First-principles data

LaCoPdP$_{2}$, (110) thin film, about 8 Å thick ({100} on the underlying tetragonal axes) by r2SCAN meta-GGA -> electron work function 3.95 eV